- Ta-Cu-Al compound TaCuAl (Imma): optB86b-vdW N(E) within ~0.2 eV of EF 0.528 states/eV per atom
- MgC2 (magnesium acetylide) (P4_2/mnm): M06-2X calculated lowest direct bandgap 6.752 eV
- LiRhTe2 (P-3m1): PET-OMat-S (machine-learned potential) mean atomic volume 22.0 A^3/atom
- CuAlSTe (I212121): LAK calculated energy gap 1.45 eV
- ordered Sn1.5Ge0.5O3 (R3): r²SCAN+rVV10 ΔEf -1.61 eV/atom
- tantalum silicide TaSi (Pnma), +1% uniaxial strain along [001], other dimensions held: HSE N(E) within ~0.2 eV of EF 0.404 states/eV per atom, E_strain 2.077 meV atom⁻¹, longitudinal stress in uniaxial tension (+) or compression (−) 4.325 GPa
- gold rhodium oxide AuRhO2 (P6_3/mmc): N12 elastic tensor component C13 148.6 GPa, elastic tensor component C33 356.8 GPa, elastic tensor component C44 34.78 GPa, Poisson's ratio (Hill) 0.365, polycrystalline longitudinal sound velocity 4.817 km/s, speed of sound (shear waves, polycrystal) 2.220 km/s
- Y3Sc2GaN6 (P4/mmm): HSE12 bulk modulus 190 GPa
- zirconium gallium antimonide Zr2GaSb3 (P-4m2), +1.2% shear strain between [100] and [001]: HSE calculated energy gap 0.00 eV
- Fe-Pd compound FePd3 (P4/mmm): EAM (force field) mean atomic volume 14.0 A^3/atom
- BaO8P2Si (C2/m), -3% uniaxial strain along [010]: r²SCAN lowest zone-center optical phonon frequency (negative if imaginary) 48.78 cm^-1, average high-frequency dielectric constant 2.712, directionally averaged long-wavelength refractive index 1.647
- BP (boron phosphide) (Fmm2): vdW-DF3-opt2 Γ-point frequency of the computational cell's topmost phonon branch 960.2 cm^-1
- scandium aluminum silicide ScAlSi (P-62m): r²SCAN+SOC (remark: doubtful: it includes the strain energy of another functional's geometry) ΔEf -0.57 eV/atom
- SrAg2GaSi (I4mm): HISS N(E) within ~0.2 eV of EF 0.307 states/eV per atom
- HgBe3S2Se2 (Cmm2): MACE-MPA-0 (machine-learned potential) θD from elastic constants 329.4 K
- AgGeHgNaSSe3 (P1): HSE ΔEf -0.49 eV/atom
- yttrium cobalt boride YCo2B2 (I4/mmm): r²SCAN ΔEf -0.55 eV/atom
- As4Ga3In2Sb (Imm2): PET-OMat-S (machine-learned potential) ΔEf -0.23 eV/atom
- strontium zinc phosphide SrZn2P2 (P-3m1), at 6 GPa: GGA-PBEsol lowest zone-center optical phonon frequency (negative if imaginary) 91.65 cm^-1, lattice thermal conductivity (κxx + κyy + κzz)/3 at room temperature 13.14 W/m·K, lattice thermal conductivity κ⊥ (normal to c) at room temperature 15.50 W/m·K, c-axis phonon thermal conductivity κph at room temperature 8.433 W/m·K, average lattice thermal conductivity of the isotopically pure crystal at room temperature 14.16 W/m·K
- V6CO2 (P-31m): GGA-PBEsol lowest zone-center optical phonon frequency (negative if imaginary) 165.7 cm^-1, ρab (phonon-limited, 300 K) 56.32 μΩ-cm, phonon-limited electrical resistivity ρc at room temperature 40.51 μΩ-cm, λ 0.665, electron mean free path at room temperature 2.077 nm
- Y-Pt-Li compound YPt2Li (I4/mmm), on the lattice of YPt2Cu: GGA-PBEsol basal-plane ρλ 10.76 10⁻¹⁶ Ω m², ρλ product along [001] 9.816 10⁻¹⁶ Ω m²
- rubidium thallium telluride RbTlTe (R3m): revTPSS calculated lowest direct bandgap 1.912 eV
- Ti-Ir-Al compound TiIr2Al (I4/mmm): PET-OMat-S (machine-learned potential) ΔEf -0.97 eV/atom
- NaRbZnS2 (P3m1): PET-OMat-S (machine-learned potential) mean atomic volume 27.0 A^3/atom